{"compound": "W2MoCrN4", "space_group": "Cm", "system": "-0.75% biaxial strain in the (100) plane", "method": "PBE", "remark": "doubtful", "unit-cell edge length a [angstrom]": 12.27, "cell length b [angstrom]": 2.810, "c lattice constant [angstrom]": 4.873, "mass density [g cm⁻³]": 12.30, "mean nearest-neighbour distance [angstrom]": 2.106, "minimum first-shell coordination distance d_min of Cr [angstrom]": 2.077}
{"compound": "VPtTe4", "space_group": "No. 10", "method": "PBE+D3(BJ)", "unit-cell edge length a [angstrom]": 5.636, "cell length b [angstrom]": 3.839, "c lattice constant [angstrom]": 6.849, "mass density [g cm⁻³]": 8.477, "mean nearest-neighbour distance [angstrom]": 2.694, "conventional unit-cell parameter β [degrees]": 90.72}
{"compound": "Ru2GeSi", "space_group": "P21", "system": "-0.8% uniaxial strain along [010]", "method": "PBE", "unit-cell edge length a [angstrom]": 4.822, "cell length b [angstrom]": 4.778, "c lattice constant [angstrom]": 4.839, "mass density [g cm⁻³]": 9.024, "mean nearest-neighbour distance [angstrom]": 2.429, "minimum first-shell coordination distance d_min of Ru [angstrom]": 2.414}
{"compound": "InB2N3", "space_group": "P3m1", "system": "-1.2% uniaxial strain along [0001]", "method": "PBEsol", "unit-cell edge length a [angstrom]": 2.856, "c lattice constant [angstrom]": 14.61, "mass density [g cm⁻³]": 5.741, "mean nearest-neighbour distance [angstrom]": 1.614, "minimum first-shell coordination distance d_min of B [angstrom]": 1.455, "first-shell B bond distance (max.) [angstrom]": 1.725}